Simulation summary

Q: What does harmonic transition-state theory on r2SCAN+rVV10//rev-vdW-DF2 give for COH(a) → CO(a) + H(a) on NiSi(111)-Ni/Si (remark: the same calculation in rev-vdW-DF2 missed its lab check on barriers)?
A: The log10 of the forward rate constant in s⁻¹ (200 °C) is 8.9, the log10 of the forward rate constant in s⁻¹ (300 °C) is 9.4, the log10 of the forward rate constant in s⁻¹ (400 °C) is 9.9 and the log10 of the backward rate constant in s⁻¹ (300 °C, per site at unit coverages) is 0.5.

Task: estimate the r2SCAN with spin–orbit coupling result for TaNi2Te2 in Pnma (after r2SCAN structural relaxation, unit cell with b < a < c) (remark: without dispersion, so weakly bound layers or chains may lie too far apart).
Answer: ballistic conductance per area (across the (111) plane) 0.395 ×10¹⁵ S/m²

Q: What does transition-state theory on CCSD(T)//PBE0-D3(BJ) give for the gas-phase reaction SiH3(NHiPr) → SiH4 + HN=CMe2 (remark: not checked against measurements)?
A: The log10 of the high-pressure rate constant in s⁻¹ (200 °C) is -21.6, the log10 of the high-pressure rate constant in s⁻¹ (300 °C) is -15.5 and the log10 of the high-pressure rate constant in s⁻¹ (400 °C) is -11.3.

Q: What does PBE0-D3(BJ) on r2SCAN+rVV10 geometries give for the reaction Si-N + H2S → Si-SH + H-N of one molecule with one Si-N bond in amorphous Si3N4 network (attack at the Si of one SiN4 unit, 1.81 Å bond taken as typical, leaving N shared by 3 Si at 114° and 125° to this bond) (remark: the same calculation in r2SCAN+rVV10 missed its lab check on reaction energies; a learned potential made the glass; other bonds change too)?
A: The reaction energy (from the free gas and the empty glass, negative if favourable) is 3.24 eV.

Q: What does DD-RSH-CAM give for a zinc dopant on a beryllium site (Zn_Be) in wurtzite BeO in P6_3mc?
A: The lowest stable charge is -2 e.

Q: What does r2SCAN give for the Σ29 (423)[11-2] symmetric tilt grain boundary in bcc Nb (remark: not checked against measurements)?
A: The work of separation is 3.92 J/m².

Q: What does RPBE//rev-vdW-DF2 give for the dissociation of adsorbed RhCl(CO)2 into adsorbed Rh(CO)2 and Cl on Rh(111) (remark: this method puts whole depositions too far uphill)?
A: The reaction energy (each species adsorbed separately) is -0.09 eV.

Task: estimate the r2SCAN+rVV10 result for the reaction P-O + HF → P-F + H-O of one molecule with one P-O bond in B- and P-doped silica glass with B:P:Si = 3:2:14 (simulated as Si28B6P4O75) (at a single typical bond 1.57 Å long, where the attacked phosphorus has 4 P–O bonds and the leaving oxygen has 1 O–P and 1 O–Si bonds 134° apart) (remark: the glass is a bond-switching model; other bonds change too; the highest of 2 saddles; the H passes by way of another atom; a higher saddle may lie on the way).
Answer: zero-point correction to the transition-state energy (relative to the free gas and the empty glass) 0.06 eV

Task: estimate the ωB97M-V//r2SCAN+rVV10 result for CH3F adsorbed on α-cristobalite SiO2(101) with a mixed termination of 2.4 trimethylsiloxy and 2.4 OH nm⁻² (molecular adsorbate, areal density 0.61 nm⁻²) (remark: not checked against measurements; one of several forms of this termination).
Answer: adsorption energy (negative if bound) -0.42 eV

Task: estimate the PBEsol result for a 4-atom Co cluster on bare GaN(10-10) (lowest form found, unreacted with the surface) (remark: the same calculation in r2SCAN+rVV10 missed its lab check; the flat form isn't level).
Answer: binding energy per atom against isolated adatoms (positive if bound) 1.28 eV, energy to detach one atom as an isolated adatom 1.47 eV, energy per atom relative to the bulk metal 1.71 eV, binding energy per atom against free atoms (positive if bound) 4.11 eV and energy to split into adsorbed clusters of 2 and 2 atoms 0.95 eV

Q: What does PBE0-D3(BJ)//ωB97X-D3(BJ) give for the gas-phase bond fission of WOCl4(C2H4) yielding WOCl3(C2H4) + Cl (remark: not checked against measurements)?
A: The bond dissociation energy at 0 K is 2.70 eV.

Task: estimate the rev-vdW-DF2 result for Si in place of one Mo atom 2.5 Å below the Mo(111) surface (remark: this method missed its lab check on pure metals; run without spin, though it may be magnetic).
Answer: substitution energy (Si taken from solid Si, Mo returned to solid Mo) -0.05 eV and segregation energy (from the like site 5.2 Å deep, negative if this site is favored) 0.04 eV

Q: What does r2SCAN give for N on O's site in amorphous In-Ga-Zn oxide (In:Ga:Zn = 1:1:2) (charge +1, as N bonded to an O, with O bonded to Ga at 1.92 Å, Zn at 2.20 Å, and N bonded to Zn at 1.95 Å, In at 2.16 Å, In at 2.20 Å) (remark: a learned potential made the glass)?
A: The O-N bond length is 1.506 Å, the highest harmonic wavenumber of the defect's atoms, with the host held is 798 cm-1, the Bader charge of that O is -0.88 e and the Bader charge of that N is -0.85 e.

Task: estimate the PBE0-D3(BJ)//ωB97X-D3(BJ) result for the gas-phase dissociative ionization e⁻ + SiCl2(NiPr2) → SiCl2⁺ + NiPr2 + 2 e⁻ (remark: not checked against measurements).
Answer: thermochemical threshold energy at 0 K 11.71 eV

Q: What does transition-state theory on rev-vdW-DF2//r2SCAN+rVV10 give for dicarbonyl(methylcyclopentadienyl)(nitrosyl)molybdenum adsorbed on a full inhibitor layer of bis(dimethylamino)dimethylsilane (bound by SiMe2(NMe2)2 → SiC4H12N* + C2H6N*; 1.1 per nm²), less one molecule per cell, on pristine (100) surface of TiN (in-plane cell area 1.78 nm², pressure of the gas 10 Pa) (remark: not checked against measurements; its electronic state is in doubt; with estimated vibrations)?
A: The log10 of the equilibrium fractional coverage by the intact molecule, ignoring reactions (250 °C) is 0.0.

Q: What does HSE06 on r2SCAN geometries give for an O atom (neighbours Zn at 1.89 Å (which has 2 O), Zn at 2.00 Å (4 O), Zn at 2.00 Å (4 O), Zn at 2.02 Å (4 O); 3.13 Å from the defect) at an O vacancy (charge +1; the missing O was bonded to 1 In and 3 Zn; nearest metals Zn at 1.9 Å, Zn at 2.5 Å, In at 2.5 Å, Zn at 2.7 Å and Zn at 3.0 Å) in amorphous InZnO_x (In/Zn = 1/2) (remark: a learned potential made the glass; this form is never the stable one in HSE06)?
A: The net s spin on the atom (in its PAW sphere) is 0.004 electrons and the net p spin on the atom (in its PAW sphere) is 0.045 electrons.

Q: What does r2SCAN-D4//ωB97X-D3(BJ) give for the gas-phase dissociative electron attachment e⁻ + LuH3 → LuH2⁻ + H (remark: not checked against measurements)?
A: The thermochemical threshold energy at 0 K is 2.15 eV.

Task: estimate the CCSD(T)//ωB97X-D3(BJ) result for the F⁻ + Ge(OH)⁺ ion-pair channel of gas-phase GeF(OH) under electron impact (remark: not checked against measurements).
Answer: thermochemical threshold energy at 0 K 9.21 eV

Q: What does ωB97M-V//r2SCAN+rVV10 give for a neutral Si atom on Ge's site in Cl-covered Ge(110) (1.36 nm² cell) (remark: r2SCAN+rVV10 missed its lab check; includes the strain of a crowded layer)?
A: The segregation energy from the sixth atomic layer to the top atomic layer (negative if favourable) is -0.48 eV, the segregation energy from the sixth atomic layer to the second atomic layer (negative if favourable) is -0.07 eV, the segregation energy from the sixth atomic layer to the third atomic layer (negative if favourable) is -0.01 eV and the segregation energy from the sixth atomic layer to the fourth atomic layer (negative if favourable) is 0.00 eV.

Q: What does HSE06 on r2SCAN geometries give for an O atom (neighbours Ga at 1.82 Å (which has 4 O), In at 2.04 Å (5 O), In at 2.26 Å (4 O); 3.21 Å from the defect) at an O vacancy (charge 0; the missing O was bonded to 2 In and 1 Ga; nearest metals In at 1.9 Å, In at 2.0 Å, Ga at 2.9 Å, Zn at 3.9 Å and Zn at 4.0 Å) in low-density a-InGaZnO4 (ρ = 5.53 g/cm³) (remark: such values missed their lab check; a learned potential made the glass)?
A: The quadrupole coupling C_Q of ¹⁷O is 4.59 MHz and the field-gradient asymmetry η is 0.30.

Q: What does r2SCAN-D4/SMD//B3LYP-D4 give for the aqueous cleavage of the Si-N bond of Si(NH2)2F-NHSiH3 (a cluster model of silicon nitride) by water (helped by NH3) (3 further explicit waters, etchant at 1 mol/L, associative path) (remark: this method missed its lab check; probably overstates the barrier, as another protonated group would leave first; another path, with a much lower barrier, may be taken instead; ωB97M-V's Si-N barriers are far below those from measured etch rates)?
A: The Gibbs energy barrier at 25 °C (largest rise from the reactants or any minimum reached first) is 45.8 kJ/mol and the log10 of the Eyring rate per bond in s⁻¹ (25 °C, 1 mol/L of etchant) is 4.8.

Task: estimate the PBE0-D3(BJ)//ωB97X-D3(BJ) result for the gas-phase dissociative electron attachment e⁻ + Mo(CO)3(CNMe) → Mo(CO)3⁻ + CNMe (CNMe: methyl isocyanide) (remark: not checked against measurements).
Answer: thermochemical threshold energy at 0 K 0.58 eV

Task: estimate the ωB97X-D3(BJ) result for gaseous Ir(SiH2Cl)Cl2(CO)2.
Answer: dipole moment 3.82 D

Task: estimate the HSE06 result for a lead dopant on a zirconium site (Pb_Zr) in monoclinic ZrO2 (most favourable atomic arrangement for each defect charge) (remark: the supercell may bias an open shell's anisotropy; not checked against measurements).
Answer: lowest principal value of the elastic dipole (positive if it expands the crystal) (charge +1, Fermi level at the valence band top) 3.5 eV, middle principal value of the elastic dipole (positive if it expands the crystal) (charge +1, Fermi level at the valence band top) 6.2 eV and highest principal value of the elastic dipole (positive if it expands the crystal) (charge +1, Fermi level at the valence band top) 10.7 eV

Task: estimate the a collision-limit estimate on PBE0-D3(BJ) with Lindemann falloff result for the gas-phase reaction SiO → O + Si (remark: not checked against measurements).
Answer: log10 of an upper bound on the rate constant in s⁻¹ (300 °C, in 100 Pa of N2) -61.9

Q: What does r2SCAN give for S at the Rh/TiN coincidence phase boundary with (111) planes facing each other and N-terminated TiN (one solute atom per 1.00 nm², with TiN strained -0.4% and -0.4% to fit a 16:13 surface-cell match at 13.9° rotation) (remark: not checked against measurements; an idealized interface, with no sites tried inside the TiN; the host has moments that may be an artifact)?
A: The free-surface segregation energy from a substitutional site in bulk Rh (negative if bound) (solute on the TiN fracture surface) is -0.57 eV.

Q: What does r2SCAN+rVV10 give for polar orthorhombic (Pca21) Hf0.5Zr0.5O2 with Y on 12.5% of the cation sites and compensating vacancies on 3.12% of the O sites ((111) film at 0% biaxial strain, one quasi-random Hf14Zr14Y4O62 cell, single domain, axis 1 the long one and 3 along the polarization as counted from fluorite) (remark: not checked against measurements)?
A: The elastic constant C11 is 337 GPa, the elastic constant C22 is 383 GPa, the elastic constant C33 is 387 GPa, the elastic constant C23 is 133 GPa, the elastic constant C13 is 115 GPa and the elastic constant C12 is 145 GPa.

Q: What does harmonic transition-state theory on optB88-vdW//rev-vdW-DF2 give for the surface reaction TiCl4* + AlCl2* → AlCl3* + TiCl3* on the Al-terminated γ-TiAl(110) surface (remark: the same calculation in rev-vdW-DF2 missed its lab check on barriers)?
A: The log10 of the forward rate constant in s⁻¹ (200 °C, per site at unit coverages) is 8.5, the log10 of the forward rate constant in s⁻¹ (300 °C, per site at unit coverages) is 9.2, the log10 of the forward rate constant in s⁻¹ (400 °C, per site at unit coverages) is 9.7 and the log10 of the backward rate constant in s⁻¹ (300 °C, per site at unit coverages) is 11.3.

Task: estimate the rev-vdW-DF2 result for In ad-cluster of 3 atoms on Si(111) with full H termination, one H to each top Si atom (before reaction with the surface) (remark: the same calculation in r2SCAN+rVV10 missed its lab check; rests on an intact structure that is metastable against reacting with the surface).
Answer: energy of the heaped or upright form less the flat-lying form 0.11 eV

Q: What does rev-vdW-DF2 give for Ru(EtCp)(dmpd) adsorbed on Ru(0001) precovered with 1.3 dmpd per nm² (1.59 nm² cell, dmpd: 2,4-dimethylpentadienyl)?
A: The net Bader charge on the adsorbate is 0.00 e, the work function change on adsorption is -0.64 eV and the highest harmonic wavenumber of the adsorbate is 3144 cm-1.

Q: What does r2SCAN+rVV10 give for a free-standing (111) film of 8 cation layers cut from polar orthorhombic (Pca21) Hf0.5Zr0.5O2 (polar axis c, Hf and Zr in alternate planes, in-plane lattice relaxed, with areas as cut, bare) (remark: not checked against measurements; the k-mesh can miss a band edge)?
A: The electron affinity (from the bulk band edge, polarization's positive face) is 1.09 eV and the electron affinity (from the bulk band edge, polarization's negative face) is 4.38 eV.

Task: estimate the r2SCAN+rVV10 result for vacancy-compensated La-doped Pca2₁ Hf0.5Zr0.5O2, La on 6.25% of cation sites and vacancies on 1.56% of O sites ((001)-oriented film, ε = -3% (biaxial), one Hf15Zr15La2O63 special quasirandom structure, monodomain, x1 along the long cell axis, x3 along P referenced to fluorite) (remark: not checked against measurements; functionals disagree widely).
Answer: piezoelectric constant d33,f of a clamped film (along its normal) -1.26 pm/V